diamond cubic Si in Fd-3m, Ga on Si's site, charge -1, no free-carrier scattering, 1e20 defects/cm³; r2SCAN + T-matrix and Boltzmann transport (remark: this method missed its lab check on dopants that give free carriers); κ_lat at room temperature with boundary scattering (L = 20 nm): 14.0 W/mK; κ_lat at room temperature with boundary scattering (L = 100 nm): 28.4 W/mK; κ_lat at room temperature with boundary scattering (L = 1000 nm): 48.5 W/mK
amorphous indium gallium oxide with an atomic In:Ga ratio of 2:1, O atom (bonded to 3 In and 1 Ga; 2.58 Å from the defect) at interstitial H (charge -1; as a hydroxyl; nearest metals In at 2.4 Å, In at 2.5 Å, In at 2.6 Å, Ga at 2.8 Å and In at 3.1 Å); LAK on r2SCAN geometries (remark: such values missed their lab check; a learned potential made the glass; the structure isn't a minimum in HSE06; it may ionize in a larger cell; metals trap two of the electrons, and in HSE06 such forms are almost never as stable as charge +1); C_Q(¹⁷O): -2.21 MHz
Ta in Im-3m, H migration by the interstitial mechanism, no tunneling, under 1 bar of H2, as if the solution stayed dilute and no compound formed; RPBE + harmonic transition-state theory on rescaled r2SCAN geometries and vibrations (remark: the same calculation in r2SCAN missed its lab check on activation energies; beyond the dilute limit, so only a formal value); base-10 logarithm of the permeability in atoms per meter per second at 100 °C: 19.8; base-10 logarithm of the permeability in atoms per meter per second at 400 °C: 19.5; base-10 logarithm of the permeability in atoms per meter per second at 800 °C: 19.4
polar orthorhombic (Pca21) ZrO2 with Mg on 3.12% of the cation sites and compensating vacancies on 1.56% of the O sites, (111) film at 0% biaxial strain, one quasi-random Zr31MgO63 cell, uniform polarization reversal through the tetragonal structure; HSE06 on r2SCAN+rVV10 geometries; calculated Eg (at the transition state): 5.4 eV
clean (110) surface of molybdenum, tricarbonyl(cycloheptatriene)molybdenum adsorbed on a full inhibitor layer of butanethiol (bound by BuSH → C4H9S* + ½ H2; 5.9 per nm²), less one molecule per cell,, cell footprint 1.54 nm²; rev-vdW-DF2//r2SCAN+rVV10 (remark: not checked against measurements); adsorption energy for molecular (undissociated) adsorption, negative if favorable: -0.61 eV
OH-terminated β-Ga₂O₃(010) (5.8 terminal and 5.8 bridging groups per nm²) after exchange of 11.6 OH groups per nm² for bromine, reaction OH(surface) + 1/2 Br2(g) → Br(surface) + 1/2 O2(g) + 1/2 H2(g), simulation cell with a 1.37 nm² cross-section parallel to the surface; HSE06//r2SCAN+rVV10 (remark: not checked against measurements; a rebuilt layer, which a real surface needn't reach); mean energy of reaction for building up this coverage from zero: 1.99 eV
interstitial Tl atom in OSG (SiCOH) with two methyl groups per three Si atoms, charge q = +1, average of all cells; r²SCAN (remark: not checked against measurements; the glass is a bond-switching model); migration barrier over 10 Å from the lowest-energy site: 0.82 eV
gas-phase ion-pair formation e⁻ + i-C4H10 → tBu⁺ + H⁻ + e⁻, parent molecule: isobutane; PBE0-D3(BJ)//ωB97X-D3(BJ) (remark: not checked against measurements); minimum energy thermochemically required for the reaction at 0 K: 10.01 eV
bare monoclinic ZrO2(-111), ordered monolayer of the carboxylic acid C19H38O2 (R-COOH → RCOO* + H*, R = octadecyl, H* on a surface anion), 2.25 molecules per nm², 1 per cell; rev-vdW-DF2 (remark: this kind of calculation missed its lab check; such tilts were far too large); cant angle of the chains from the surface normal: 67 deg
NbAl3 in I4/mmm, H migration by the interstitial mechanism; r2SCAN+rVV10 on rescaled r2SCAN geometries (remark: not checked against measurements); migration barrier for 3D diffusion without ZPE correction: 1.03 eV; energy barrier to diffusion in 3D with zero-point vibrational energy from r2SCAN: 1.02 eV
reaction SbH₂(NH₂)⁺(g) → SbH₂⁺(g) + NH₂(g); ωB97M-V//ωB97X-D3(BJ) (remark: not checked against measurements); ΔE of dissociation at 0 K: 2.61 eV
isolated system of one neutral carbon atom and one neutral krypton atom, lowest electronic state found, relative to the separated-atom limit; scalar-relativistic CCSD(T) (remark: not checked against measurements); interaction energy at a separation of 0.125 Å: 10187.7 eV; interaction energy at a separation of 0.15 Å: 7341.6 eV; interaction energy at a separation of 0.2 Å: 4224.3 eV; interaction energy at a separation of 0.25 Å: 2712.4 eV; interaction energy at a separation of 0.3 Å: 1862.1 eV; interaction energy at a separation of 0.35 Å: 1290.2 eV
the reaction Ni(CH3N(CH3)CH2CHN(CH3)CH3)* → Ni* + CH3N(CH3)CH2CHN(CH3)CH3* on Si-terminated NiSi2(111); RPBE//rev-vdW-DF2 (remark: an earlier saddle may be higher); forward barrier Ea,fwd, referenced to the adsorbed reactant: 0.62 eV
the aqueous oxidation of the Si-C bond of Si(OH)3-CH2SiH3 (a cluster model of SiC or SiCO) by H2SO5, 3 further explicit waters, etchant at 1 mol/L, its parts already together, multistep oxidation; LC-ωPBE-D3(BJ)/SMD//B3LYP-D4 (remark: this method missed its lab check); free energy of activation ΔG_act (25 °C, max. rise from reactants or any prior minimum): 167.1 kJ mol⁻¹; log10 of the Eyring rate constant per bond (s⁻¹) at 25 °C and 1 M preassociated etchant: -16.5
Mg and Ta co-doped wurtzite AlN (16.7% and 8.33% of cation sites, respectively), (0001) epitaxial film, -1% biaxial strain, alloy modeled by one Al₃₆Mg₈Ta₄N₄₈ SQS, polarization reversal of 48 formula units along the lowest path found without constraints; GGA-PBEsol (remark: not checked against measurements); ferroelectric switching barrier: 83.3 meV per formula unit
α-cristobalite SiO2(101) with 4.9 single silanols per nm², O atom (bonded to C and Al) of intact adsorbed Al(OiPr)3, coverage 0.61 per nm²; r2SCAN ΔSCF on r2SCAN+rVV10 geometries (remark: not checked against measurements); core-level O 1s binding-energy shift (relative to O bonded to C and Al in gaseous Al(OiPr)3): -0.64 eV; initial-state part of the O 1s shift (relative to O bonded to C and Al in gaseous Al(OiPr)3): -0.16 eV; final-state (screening) part of the O 1s shift (relative to O bonded to C and Al in gaseous Al(OiPr)3): -0.48 eV
clean (111) surface of copper, HfCl4 adsorbed on a full inhibitor layer of butanethiol (bound by BuSH → C4H9S* + ½ H2; 6.1 per nm²), less one molecule per cell,, cell footprint 1.48 nm²; r2SCAN+rVV10 (remark: not checked against measurements); adsorption energy for molecular (undissociated) adsorption, negative if favorable: -0.52 eV
reaction SiCl2CH3* → SiClCH3* + Cl* on Si-terminated ZrSi2(021) (axes c < a < b); harmonic transition-state theory on RPBE//rev-vdW-DF2 (remark: the barrier may be too low, as DFT didn't follow the whole path); log10 kf(200 °C) in s⁻¹: 6.4; log10 kf(300 °C) in s⁻¹: 7.5; log10 kf(400 °C) in s⁻¹: 8.3; log10 of the reverse rate coefficient in s⁻¹ per surface site at 300 °C, for unit coverages of the reacting species: 3.0
gas-phase ion-pair dissociation e⁻ + CoH(CO)₂ → Co(CO)₂⁺ + H⁻ + e⁻; r2SCAN-D4//ωB97X-D3(BJ) (remark: not checked against measurements); minimum energy thermochemically required for the reaction at 0 K: 8.85 eV
entrance-channel complex of the gas-phase WOCl₄ + NH₃ → W(NH₂)(OH)Cl₄ addition, spin singlet; ωB97X-D3(BJ); r_H–N (bond cleaved in the reaction): 1.02 Å; Mayer bond order (MBO) of the H–N bond cleaved during the reaction: 0.95; r(W–N) for the bond made in the reaction: 2.27 Å; W-N Mayer bond order (bond formed by the reaction): 0.50; r(H–O) for the bond made in the reaction: 2.63 Å; H-O Mayer bond order (bond formed by the reaction): 0.00
the gas-phase dissociative ionization e⁻ + CH2FI → CH2F + I⁺ + 2 e⁻; PBE0-D3(BJ)//ωB97X-D3(BJ); minimum energy thermochemically required for the reaction at 0 K: 12.61 eV
4-atom Pd cluster on the bare (001) surface of tetragonal, β-Mo₂N-type W₂N, most stable isomer lying flat on the surface; GGA-PBEsol (remark: the surface is metastable, as it has a lower form); minimum Pd-Pd interatomic distance in the cluster: 2.76 Å; nearest-neighbour distance to surface N: 2.14 Å; cluster charge by Bader (QTAIM) partitioning: -1.67 e; Hirshfeld net spin population N↑ − N↓ of the cluster: 0.0 μ_B; cluster adhesion energy referenced to the unrelaxed gas-phase cluster in its supported shape (positive means bound): 14.88 eV
interstitial O in amorphous InGaZnO4 of low density (5.53 g/cm³), at a site where it rests at charge 0 as a peroxide ion, with O bonded to Ga at 1.91 Å, Zn at 2.02 Å, and O bonded to Zn at 1.90 Å, In at 2.20 Å, Fermi level at the conduction band minimum, against ½O2; HSE (remark: a learned potential made the glass; not checked against measurements, and a related check on crystals missed; a single hole may be bound too weakly; one site in one model; includes a lasting rearrangement of the glass; a lower form of another sort isn't counted); defect formation energy E^f[X^q] for q = -1: 0.32 eV
monoclinic (P21/c) ZrO2 with Al on 6.25% of the cation sites, Ge on 3.12% of the cation sites and compensating vacancies on 1.56% of the O sites, stress-free, one quasi-random Zr29Al2GeO63 cell; DFT-LDA; mean static relative permittivity at constant strain: 19.0; minimum principal static dielectric constant (clamped, constant strain): 16.6; intermediate principal component of the static permittivity tensor (clamped): 19.4; largest principal static dielectric constant at fixed strain: 21.1
gaseous SiCl2(PMe3)⁻, doublet, anion of: dichloro(trimethylphosphine)silicon; ωB97X-D3(BJ); maximum Hirshfeld atomic spin population for Cl: 0.07; net spin population on the trimethylphosphane ligand from Hirshfeld partitioning: 0.18
Mg/Nb co-substituted Pca2₁ ZrO₂ (Mg on 3.12% of cation sites, Nb on 6.25% of cation sites), fully relaxed Zr₂₉Nb₂MgO₆₄ supercell, one special quasi-random structure; GGA-PBEsol; mean static relative permittivity at constant strain: 27.2; long-axis (a) static dielectric constant, strain-clamped: 23.3; constant-strain static dielectric constant, b-axis component: 30.0; κ along the polar axis c (static, fixed strain): 28.4
elementary step *BO → *B + *O on the Al/Rh-terminated (110) surface of RhAl; rev-vdW-DF2 (remark: this method missed its lab check); forward barrier Ea,fwd, referenced to the adsorbed reactant: 1.82 eV
amorphous Ga-Zn oxide (Ga:Zn = 1:5), Zn atom (neighbours O at 1.94, 1.96 and 1.98 Å; nearest metal Ga at 2.80 Å; 1.84 Å from the defect) at an O vacancy (charge +1; the missing O was bonded to 1 Ga and 3 Zn; nearest metals Ga at 1.7 Å, Zn at 1.8 Å, Zn at 2.8 Å, Zn at 2.8 Å and Zn at 3.1 Å); HSE06 on r2SCAN geometries (remark: not checked against measurements; a learned potential made the glass; the isotropic part lacks core polarization; this form is never the stable one in HSE06); zinc-67 isotropic hyperfine constant: 108 MHz; smallest-magnitude ⁶⁷Zn A-tensor principal component: 96.0 MHz; principal ⁶⁷Zn hyperfine coupling constant of intermediate magnitude: 101 MHz; ⁶⁷Zn hyperfine coupling Azz (largest-magnitude principal value): 128 MHz
Si-O bond breaking by H2O in the water-solvated Si(OSiH₃)₂(OCH₃)-OSiH₃ cluster model of SiO₂, 3 additional explicit water molecules, pure water, associative mechanism; LC-ωPBE-D3(BJ)/SMD//B3LYP-D4 (remark: this method missed its lab check; the change with temperature is unreliable); base-10 logarithm of the per-bond Eyring rate (s⁻¹) in neat water at 80 °C: -1.3; base-10 logarithm of the per-bond Eyring rate (s⁻¹) in neat water at 160 °C: -0.6
SiO2 on Si(001) (model 3), Si dangling bond (backed by three Si, a model of the Pb1 centre) near the interface, 1.1 Å into the Si from interface 1; HSE (remark: one site in one model; this method failed its lab check); unrelaxed charge transition level (+1 → 0, initial-state geometry) with respect to the valence band top of Si: 0.46 eV; relaxation energy after the vertical transition from charge +1 to 0: 0.34 eV; unrelaxed charge transition level (0 → +1, initial-state geometry) with respect to the valence band top of Si: -0.07 eV; relaxation energy after the vertical transition from charge 0 to +1: 0.19 eV; mass-weighted displacement ΔQ between charge states +1 and 0: 2.9 amu^½ Å
bare Ru(0001), reaction [C5H7O2]* + RuCpEt(CO)2 → [C5H7O2]Ru(C5H5)Et(CO)* + CO (RuCpEt(CO)2 = dicarbonyl(cyclopentadienyl)(ethyl)ruthenium) at a full inhibitor layer of acetylacetone (enol) (bound by Hacac → C5H7O2* + ½ H2; 2.5 per nm²), less one molecule per cell,, 1.57 nm² cell, gas at 10 Pa; transition-state theory on optB88-vdW//r2SCAN+rVV10 (remark: not checked against measurements; from a constrained structure, not a true saddle; with estimated vibrations); log10 of the net turnover frequency in s⁻¹ at 150 °C, neglecting competing reactions: -8.0; log10 of the net turnover frequency in s⁻¹ at 250 °C, neglecting competing reactions: -6.4; log10 of the net turnover frequency in s⁻¹ at 350 °C, neglecting competing reactions: -5.5
wurtzite AlN doped with 16.7% Gd on the cation sites, (0001) thin film, in-plane biaxial strain -2%, one Al₄₀Gd₈N₄₈ quasirandom supercell, homogeneous ferroelectric switching along the path through the planar h-BN-like configuration; r2SCAN+rVV10 (remark: 4f levels left out); transition-state cell volume normalized per cation site: 22.03 Å3; c/a ratio at the transition state: 1.608; calculated Eg (at the transition state): 2.9 eV